First-principles data

r2SCAN on r2SCAN+rVV10 geometries predicts that a surface Hf atom (bonded to 6 O, and to F of the adsorbate; 1.5 Å below the adsorbate-free surface's top heavy atom; one of 3 alike) beside the adsorbed product of the step O-H* + MoF6 → O-MoF5* + HF on HfO2(-111) (monoclinic, hydroxylated, 2.3 terminal OH nm⁻² + 2.3 bridging OH nm⁻²) (areal coverage of 0.76 per square nanometer) (remark: the product may have lower forms) has a ground-state partial charge on Hf from Bader analysis of 2.68 e, a QTAIM charge of Hf in the presence of the core hole, including the hole's charge of 2.84 e and a spread of the Hf 4f7/2 initial-state shifts across like atoms (highest minus lowest) of 0.29 eV.
r2SCAN on r2SCAN+rVV10 geometries predicts that a Hf atom (in C6H18HfN3; bonded to 3 N, and to 2 N of the surface) of the adsorbed product of the step N-Hf(NEtMe)3* + NH3 → N-Hf(NH2)(NEtMe)2* + HNEtMe (earlier: Hf(NEtMe)4 binds at N-H and loses NEtMe as HNEtMe) on (0001) face of beta-Si3N4 bearing 6.0 NH2 and 6.0 NH species per square nanometre (areal coverage of 0.67 per square nanometer) (remark: the product may have lower forms) has a ground-state partial charge on Hf from Bader analysis of 2.41 e, a QTAIM charge of Hf in the presence of the core hole, including the hole's charge of 2.41 e and an increase in the adsorbate's Bader electron population with the core hole (an overestimate of the charge transfer) of 0.34.
r2SCAN+rVV10 predicts that isolated Hf atom on free-standing monolayer 1H-MoS2 with one ring bounded by three vacant S columns (at the site where it adsorbs) has a net Bader charge of Hf of 1.34 e, a local magnetic moment on the Hf atom from Hirshfeld partitioning of 0.00 μB, a spin moment of the whole cell (N↑ − N↓) of 0 μB, a shortest Hf-Mo distance of 2.60 angstrom and a shortest Hf-S distance of 2.78 angstrom.
DFT (r2SCAN) predicts that Hf substituting for Ru at the (111) coherent twin boundary in Ru [Fm-3m, no. 225] has a net atomic charge of Hf from Bader analysis, site nearest the fault plane of 1.62 e, a d_NN(Hf), site closest to fault plane of 2.714 angstrom, a hafnium Bader net charge away from the fault (bulk-like site) of 1.63 e, a Hf nearest-neighbour distance far from the fault plane of 2.751 angstrom and a relaxation volume far from the fault of 6.9 Å^3.